First-principles data

Within DD-PBE0 on HSE06 geometries, a complex of a potassium interstitial and an aluminum-on-silicon substitution in alpha-quartz silica (charge +1, spin 1/2, about C1 symmetry, nucleus: Si with 4 O at 1.59 to 1.67 Å, 1.67 Å from the atom with the most spin) (remark: HSE06, which gave the structure, may spread the hole too far) is found to have a Voronoi atomic spin population ρ of -0.006 electrons. Within r2SCAN on HSE06 geometries, Hg on C's site in C in Fd-3m (charge 0, spin 1, about C2v symmetry, nucleus: C with 4 C at 1.51 to 1.55 Å, 4.61 Å from the atom with the most spin, mean of 4 alike) (remark: in a test radical the isotropic part was over 25% off the all-electron value) is found to have an A<sub>iso</sub>(¹³C) of 9.61 MHz and a dipolar ¹³C hyperfine coupling constant T (A∥ = a<sub>iso</sub> + 2T) of 1.28 MHz. the gas-phase protolysis BBr3 + (CH3)2NNH2 → BBr2NHN(CH3)2 + HBr was studied in PBE0-D3(BJ)//ωB97X-D3(BJ), where its ΔH<sub>rxn</sub> at 298 K equals -70.6 kJ/mol. Within LAK on r2SCAN geometries, InGaZnO4 (R3m) with Ce on 11.1% of the Zn sites (1.4×10²¹ cm⁻³) (crystal with Ga and Zn in separate layers, periodic array of neutral dopants, at the undoped r2SCAN lattice, no spin-orbit coupling) (remark: not checked against measurements) is found to have a projection of the CBM state onto Ce of 1.1 % and a CBM exchange splitting ΔE<sub>ex</sub> (minority − majority) of 0.008 eV. Reacted O2 (turned into HO2 (with H from the slab, on C)) on H/4H-SiC(000-1) (1 ML, atop C) (coverage 1.02 per nm²) was studied in r2SCAN on r2SCAN+rVV10 geometries (remark: other products may be lower), where its adsorption-induced vacuum level shift ΔE<sub>vac</sub> (relative to the surface without adsorbate) equals 0.14 eV. A Si dangling bond (backed by three Si, a model of the Pb1 centre) near the interface of Si(001)/SiO<sub>2</sub> interface, model 2 (1.1 Å into the Si from interface 2, total charge 0, reaction: Si• + H2 → Si-H + H) was studied in LC-ωPBE (remark: one path at one site in one model; the same calculation in HSE06 missed its lab check), where its E(separated products) − E(separated reactants) equals 1.11 eV. Within RPBE on r2SCAN geometries, a platinum-on-scandium substitution in AlSc in Pm-3m (remark: not checked against measurements; may not be converged with the cell's size) is found to have a defect formation energy of dissolved Pt, chemical potentials fixed by bulk Pt and bulk Sc of -0.81 eV. A C atom (in C2H6Al; bonded to 3 H and Al) of the adsorbed product of the step AlHMe2 → AlMe2* + H* on pristine Mo(110) (coverage 0.89 per nm²) was studied in r2SCAN on r2SCAN+rVV10 geometries (remark: the product may have lower forms), where its C Bader charge (ground state) equals -0.69 e, its C Bader charge (core-hole state, incl. hole charge) equals -1.35 e and its Bader electrons gained by the adsorbate upon core-hole creation (overestimates the charge transfer) equals 0.65. a Si dangling bond (backed by three O) with added F near the interface of SiO2 on Si0.75Ge0.25(001) strained to Si (3.6 Å into the amorphous SiO2 from interface 2) was studied in HISS (remark: one site in one model; the site was built around H, so may be tight; a lower structure may be missing; not checked against measurements), where its passivation energy referenced to molecular F<sub>2</sub> (negative = exothermic, E<sub>F</sub> at mid-gap of Si<sub>0.75</sub>Ge<sub>0.25</sub>) equals -6.44 eV and its ΔE<sub>pass</sub> for HF → 1/2 H<sub>2</sub> passivation (exothermic < 0), E<sub>F</sub> at midgap of Si<sub>0.75</sub>Ge<sub>0.25</sub> equals -3.40 eV. An O atom (bonded to 1 In and 2 Ga; 3.07 Å from the defect) at an O vacancy (charge 0; the missing O was bonded to 2 In and 2 Ga; nearest metals Ga at 1.6 Å, In at 2.1 Å, Ga at 2.2 Å, In at 2.4 Å and Ga at 3.4 Å) in amorphous InGaO_x (In/Ga = 2/1) was studied in DFT (r2SCAN) (remark: such values missed their lab check; a learned potential made the glass; the structure isn't a minimum in HSE06), where its NQCC C_Q for ¹⁷O equals 5.00 MHz and its η<sub>Q</sub> equals 0.84. Within r2SCAN+rVV10//rev-vdW-DF2, SiHCl3 adsorbed on Si-terminated TaSi2(10-12) precovered with 7.9 CH3 per nm² (1.53 nm² cell) (remark: the same calculation in rev-vdW-DF2 missed its lab check on clean surfaces; the surface itself rearranges; the layer has a lower arrangement that the search missed) is found to have an adsorption energy, with more negative values meaning stronger binding of -0.40 eV. Within r2SCAN on HSE06 geometries, a complex of a nitrogen-on-oxygen substitution and a gallium-on-aluminum substitution in theta-alumina (charge 0, spin 1/2, on the Al site with 4 O at a mean 1.77 Å and the O site with 3 Al at a mean 1.79 Å, about C1 symmetry, nucleus: N with 2 Al at 1.82 to 1.90 Å and 1 Ga at 1.85 Å, part of the defect and with the most spin) (remark: in a test radical the isotropic part was over 25% off the all-electron value) is found to have an isotropic ¹⁴N hfcc of 52.4 MHz and a ¹⁴N dipolar HFCC A<sub>dip</sub> (A∥ = A<sub>iso</sub> + 2A_dip) of 40.4 MHz. interstitial O near the interface of amorphous Al2O3 on amorphous SiO2 (4.7 Å into the amorphous Al2O3 from interface 1, bonded to 2 Al + 1 O at charge +1, bonded to 3 Al at charge -2) was studied in TASK (remark: one site in one model; one charge is only metastable; the glass itself may hold the carrier; includes a wider rearrangement of the stack; its depth differs with its charge; the same calculation in HSE06 missed its lab check), where its +1/0 CTL referenced to the VBM of amorphous Al<sub>2</sub>O<sub>3</sub> equals -0.70 eV. Within hybrid DFT (HSE06), interstitial H near the interface of Si2N2O on Si(001) (0.1 Å into the amorphous Si2N2O from interface 2, bonded to 1 N at charge +1, bonded to 1 Si at charge -1) (remark: one site in one model; its depth differs with its charge; this method missed its lab check; includes rebonding) is found to have a ΔQ (+1/-1) of 6.8 amu^½ Å. Within hybrid DFT (HSE06), a complex of a lithium interstitial and a magnesium-on-hafnium substitution in m-hafnium oxide (charge 0, spin 1/2, about C1 symmetry) (remark: this charge is never the stable one) is found to have an integrated spin density summed over all Hf sites of -0.03 electrons, an integrated spin density summed over all Li sites of 0.00 electrons, an integrated spin density summed over all Mg sites of 0.00 electrons and an integrated spin density summed over all O sites of 1.03 electrons. Within RPBE ΔSCF on r2SCAN+rVV10 geometries, a C atom (bonded to H and 2 C, and to Ir of the surface; one of 3 alike) of intact adsorbed CpH on Ir(111), with a quarter layer of O in fcc hollows (2×2) (coverage 0.98 per nm²) (remark: its lab check passed, but had no case like this; a bond of the surface opens) is found to have an E<sub>B</sub>(C 1s) (E<sub>F</sub> = 0, calibrated to one experimental line) of 283.83 eV. A cobalt-on-aluminum substitution in aluminum nitride (charge +1, 5 unpaired electrons, no free-carrier scattering, 1e20 defects/cm³, averaged over directions) was studied in r2SCAN + T-matrix and Boltzmann transport (remark: this method missed its lab check on dopants that give free carriers; leaves out scattering by the defect's spin or reorientation), where its κ<sub>lat</sub> at room temperature with the defects modeled as pure mass disorder equals 219 W/m·K. Vacancy-assisted osmium migration in molybdenum monocarbide in P-6m2 (on Mo's site, paired with a vacancy of Mo, rich limits set by the pure elements or spontaneous vacancies, ignoring other compounds) was studied in optB86b-vdW on r2SCAN geometries (remark: the same calculation in r2SCAN missed its lab check; diffusion in real samples may be far faster), where its diffusion activation energy at the equilibrium vacancy concentration under Mo-rich conditions equals 9.24 eV and its diffusion activation energy at the equilibrium vacancy concentration under C-rich conditions equals 8.79 eV. An O atom (of a hydroxyl; neighbours Zn at 2.08 Å (which has 4 O), Zn at 2.11 Å (4 O), In at 2.13 Å (5 O); H at 0.988 Å; 0.99 Å from the defect) at interstitial H (charge +1; as a hydroxyl; nearest metals Zn at 2.4 Å, Zn at 2.6 Å, Ga at 2.6 Å, In at 2.8 Å and Ga at 2.8 Å) in amorphous indium gallium zinc oxide with an atomic ratio of In:Ga:Zn = 1:1:2 was studied in r2SCAN ΔSCF (remark: a learned potential made the glass; without the cell's charged background, about 0.2 eV higher per unit of positive charge), where its ΔE<sub>B</sub>(O 1s) with respect to the pristine-film O average equals 1.62 eV. Within PBEsol on HSE06 geometries, a complex of a missing zirconium atom and a tungsten-on-hafnium substitution in ordered Hf<sub>0.5</sub>Zr<sub>0.5</sub>O<sub>2</sub> in Pc (polar orthorhombic phase, Hf and Zr in alternate (001) planes, charge -1, spin 1/2, about C1 symmetry, nucleus: W with 7 O at 1.82 to 2.38 Å, part of the defect, 4.86 Å from the atom with the most spin) (remark: transition-metal guests' couplings missed their lab check; this charge is never the stable one; the isotropic part lacks core polarization) is found to have an anisotropic ¹⁸³W hyperfine coupling constant b (A∥ = a + 2b) of 0.04 MHz. A freestanding (001) thin film (t = 1.11 nm) of nickel monosilicide in Pnma (16 atomic layers, both faces Si-terminated and cut 0.59 Å above the next Ni layer, with 5.9 Cl atoms/nm² adsorbed in an ordered layer on the top face, 300 K, current along [010]) was studied in DFT (r2SCAN) (remark: not checked against measurements), where its width-normalised Sharvin conductance G<sub>Sh</sub>/W equals 8.32 G₀/nm, its Sharvin conductance per unit cross section G<sub>Sh</sub>/A equals 0.578 ×10¹⁵ S/m², its (G<sub>bal</sub>/A)/(G<sub>bal</sub>/A)_bulk equals 1.02, its σ/σ<sub>bulk</sub> (same constant τ) equals 0.848 and its ballistic conductance normalised by that of the bare film for the same transport direction equals 1.11. A complex of a missing oxygen atom and a germanium-on-yttrium substitution in bixbyite yttrium oxide (charge 0, spin 1/2, on the Y site with 6 O at a mean 2.28 Å, about C1 symmetry, nucleus: O with 1 Ge at 1.92 Å and 3 Y at 2.32 to 2.43 Å, 1.92 Å from the atom with the most spin) was studied in PBEsol on HSE06 geometries (remark: this charge is never the stable one), where its ¹⁷O Fermi contact term equals -7.90 MHz, its ¹⁷O dipolar hyperfine coupling T (A∥ = a<sub>iso</sub> + 2T) equals -6.95 MHz, its ¹⁷O C<sub>Q</sub> equals -2.87 MHz and its Voronoi atomic spin population ρ equals 0.044 electrons. A silicon–oxygen divacancy in zircon (ZrSiO<sub>4</sub>) (charge -3, spin 1/2, about Cs symmetry, nucleus: Zr with 7 O at 2.14 to 2.30 Å, with the most spin) was studied in r2SCAN on HSE06 geometries (remark: not checked against measurements), where its C<sub>Q</sub>(⁹¹Zr) equals -22.6 MHz. interstitially incorporated H close to where the SiO<sub>2</sub> film meets the 4H-SiC(1-100) substrate (1.8 Å into the 4H-SiC from interface 2, bonded to 1 Si at charge +1, bonded to 1 Si at charge -1) was studied in HISS (remark: one site in one model; shallow levels aren't counted; includes a wider rearrangement of the stack; involves a charge that breaks a bond of the interface's own; the defect moves or rebonds away from this site), where its stable charge state at the VBM of 4H-SiC equals 1 e and its stable defect charge in the n-type limit (E<sub>F</sub> = E<sub>CBM</sub>) of 4H-SiC equals -1 e.